DFT results

We ran DFT-r2SCAN on SrPtWO6 (space group P312) and found that its phonon cutoff frequency is 771 cm⁻¹, its arithmetic mean of the phonon frequencies is 360 cm⁻¹, its ΘD from the first moment of the phonon DOS is 691 K, its width of the largest phonon bandgap is 150 cm⁻¹, its E_ZPE is 67.0 meV/atom and its gravimetric heat capacity at constant volume (298 K) is 0.301 kJ/(kg K).
We ran r2SCAN+rVV10 on BaSi2As2 (space group #105) and found that its phonon cutoff frequency is 458 cm⁻¹, its arithmetic mean of the phonon frequencies is 205 cm⁻¹, its ΘD from the first moment of the phonon DOS is 392 K, its width of the largest phonon bandgap is 40 cm⁻¹, its E_ZPE is 38.0 meV/atom and its gravimetric heat capacity at constant volume (298 K) is 0.327 kJ/(kg K).
When post-perovskite CaIrO3 is calculated with DFT-r2SCAN (remark: may be too low, without LO-TO splitting), the phonon cutoff frequency is 675 cm⁻¹.
We ran DFT-r2SCAN on CdBeS2 (space group #33) and found that its phonon cutoff frequency is 589 cm⁻¹, its zone-center wavenumber νLO of the highest longitudinal mode is 589 cm⁻¹, its arithmetic mean of the phonon frequencies is 277 cm⁻¹, its ΘD from the first moment of the phonon DOS is 532 K, its width of the largest phonon bandgap is 120 cm⁻¹ and its E_ZPE is 51.6 meV/atom.
We ran DFT-r2SCAN on MgScCrS4 (space group #74) and found that its phonon cutoff frequency is 411 cm⁻¹, its zone-center wavenumber νLO of the highest longitudinal mode is 411 cm⁻¹, its arithmetic mean of the phonon frequencies is 242 cm⁻¹, its ΘD from the first moment of the phonon DOS is 465 K, its width of the largest phonon bandgap is 0 cm⁻¹ and its E_ZPE is 45.1 meV/atom.
When Sr2LaCu2GaO7 (space group #46) is calculated with DFT-r2SCAN, the phonon cutoff frequency is 711 cm⁻¹, the zone-center wavenumber νLO of the highest longitudinal mode is 706 cm⁻¹, the arithmetic mean of the phonon frequencies is 285 cm⁻¹, the ΘD from the first moment of the phonon DOS is 547 K, the width of the largest phonon bandgap is 20 cm⁻¹ and the E_ZPE is 53.0 meV/atom.
Experiment gives ZnTe (phase not stated) a Debye temperature of 220 K (calorimetric, T to 0 limit, from fit to heat capacity data). Experiment gives ZnTe (zincblende, F-43m) a zone-centre LO phonon of 206 cm⁻¹ (single crystal, 298 K, Raman scattering). When ZnTe (space group #181) is calculated with r2SCAN+rVV10, the phonon cutoff frequency is 206 cm⁻¹, the zone-center wavenumber νLO of the highest longitudinal mode is 206 cm⁻¹, the arithmetic mean of the phonon frequencies is 120 cm⁻¹, the ΘD from the first moment of the phonon DOS is 230 K, the width of the largest phonon bandgap is 7 cm⁻¹ and the E_ZPE is 22.3 meV/atom.
We ran DFT-r2SCAN on Fr2TlF3 (space group Cmcm) and found that its phonon cutoff frequency is 354 cm⁻¹, its zone-center wavenumber νLO of the highest longitudinal mode is 352 cm⁻¹, its arithmetic mean of the phonon frequencies is 101 cm⁻¹, its ΘD from the first moment of the phonon DOS is 193 K, its width of the largest phonon bandgap is 8 cm⁻¹ and its E_ZPE is 18.7 meV/atom.
We ran DFT-r2SCAN on CuMnGaSe3 (space group #8) (remark: may be too low, without LO-TO splitting) and found that its phonon cutoff frequency is 272 cm⁻¹.
We ran DFT-r2SCAN on beta-Li3BN2 and found that its phonon cutoff frequency is 1822 cm⁻¹, its zone-center wavenumber νLO of the highest longitudinal mode is 1820 cm⁻¹, its arithmetic mean of the phonon frequencies is 503 cm⁻¹, its ΘD from the first moment of the phonon DOS is 964 K, its width of the largest phonon bandgap is 633 cm⁻¹ and its E_ZPE is 93.5 meV/atom.
When Hf3GeO8 (space group #121) is calculated with DFT-r2SCAN, the phonon cutoff frequency is 805 cm⁻¹, the zone-center wavenumber νLO of the highest longitudinal mode is 795 cm⁻¹, the arithmetic mean of the phonon frequencies is 386 cm⁻¹, the ΘD from the first moment of the phonon DOS is 741 K, the width of the largest phonon bandgap is 7 cm⁻¹ and the E_ZPE is 71.9 meV/atom.
When NaTbSe2 (space group #166) is calculated with r2SCAN+rVV10, the phonon cutoff frequency is 224 cm⁻¹, the zone-center wavenumber νLO of the highest longitudinal mode is 224 cm⁻¹, the arithmetic mean of the phonon frequencies is 132 cm⁻¹, the ΘD from the first moment of the phonon DOS is 253 K, the width of the largest phonon bandgap is 0 cm⁻¹ and the E_ZPE is 24.5 meV/atom.
When SrHg2O2Cl2 (space group P21/c) is calculated with DFT-r2SCAN, the phonon cutoff frequency is 578 cm⁻¹, the zone-center wavenumber νLO of the highest longitudinal mode is 578 cm⁻¹, the arithmetic mean of the phonon frequencies is 196 cm⁻¹, the ΘD from the first moment of the phonon DOS is 376 K, the width of the largest phonon bandgap is 100 cm⁻¹ and the E_ZPE is 36.5 meV/atom.
When AlN (hexagonal, P63mc) is measured, the zone-centre LO phonon is 890 cm⁻¹ (single crystal, A1, infrared spectroscopy). When AlN (wurtzite, P63mc) is measured, the Debye temperature is 680 °C. When AlN (space group #160) is calculated with DFT-r2SCAN, the phonon cutoff frequency is 915 cm⁻¹, the zone-center wavenumber νLO of the highest longitudinal mode is 915 cm⁻¹, the arithmetic mean of the phonon frequencies is 532 cm⁻¹, the ΘD from the first moment of the phonon DOS is 1021 K, the width of the largest phonon bandgap is 46 cm⁻¹ and the E_ZPE is 99.0 meV/atom.
We ran DFT-r2SCAN on MgB2C2 (space group Cmce) and found that its phonon cutoff frequency is 1302 cm⁻¹, its zone-center wavenumber νLO of the highest longitudinal mode is 1302 cm⁻¹, its arithmetic mean of the phonon frequencies is 665 cm⁻¹, its ΘD from the first moment of the phonon DOS is 1276 K, its width of the largest phonon bandgap is 0 cm⁻¹ and its E_ZPE is 123.7 meV/atom.
We ran r2SCAN+rVV10 on Ga2Te5 (space group I4/m) and found that its phonon cutoff frequency is 242 cm⁻¹, its arithmetic mean of the phonon frequencies is 116 cm⁻¹, its ΘD from the first moment of the phonon DOS is 223 K, its width of the largest phonon bandgap is 29 cm⁻¹, its E_ZPE is 21.6 meV/atom and its gravimetric heat capacity at constant volume (298 K) is 0.217 kJ/(kg K).